{"formula": "Ge on Ru's site in amorphous Ru50Zr50", "case": "mean over sites", "xc": "PBEsol on r2SCAN geometries", "remark": "the same calculation in r2SCAN missed its lab check; a learned potential made the glass; sites were chosen for an easy hop of the host's atom", "activation energy of the vacancy hop relative to Ru's own (barrier difference less binding) [eV]": 0.07}
{"formula": "Bi_Ru substitutional defect in amorphous Ru₇₂B₂₈", "case": "unweighted average over sites", "xc": "r2SCAN", "remark": "this method missed its lab check; a learned potential made the glass; other atoms move most in some hops; some hops end in hardly any well; some hops differ from the host atom's; only 1 site gave a value; sites were chosen for an easy hop of the host's atom", "activation energy of the vacancy hop relative to Ru's own (barrier difference less binding) [eV]": -2.10}
{"formula": "Nb_Ru substitutional defect in amorphous Ru₇₂B₂₈", "case": "unweighted average over sites", "xc": "r2SCAN", "remark": "this method missed its lab check; a learned potential made the glass; some hops differ from the host atom's; only 2 sites gave a value; sites were chosen for an easy hop of the host's atom", "activation energy of the vacancy hop relative to Ru's own (barrier difference less binding) [eV]": -0.63}
{"formula": "Re_Ru substitutional defect in amorphous Ru₅₀Zr₅₀", "case": "unweighted average over sites", "xc": "PBEsol on r2SCAN geometries", "remark": "the same calculation in r2SCAN missed its lab check; a learned potential made the glass; sites were chosen for an easy hop of the host's atom", "activation energy of the vacancy hop relative to Ru's own (barrier difference less binding) [eV]": 0.24}
{"formula": "Be on Ru's site in amorphous Ru50Ti50", "case": "mean over sites", "xc": "PBEsol on r2SCAN geometries", "remark": "the same calculation in r2SCAN missed its lab check; a learned potential made the glass; sites were chosen for an easy hop of the host's atom", "activation energy of the vacancy hop relative to Ru's own (barrier difference less binding) [eV]": 0.18}
{"formula": "Pd on Ru's site in amorphous Ru70Ta30", "case": "mean over sites", "xc": "PBEsol on r2SCAN geometries", "remark": "the same calculation in r2SCAN missed its lab check; a learned potential made the glass; sites were chosen for an easy hop of the host's atom", "activation energy of the vacancy hop relative to Ru's own (barrier difference less binding) [eV]": -0.40}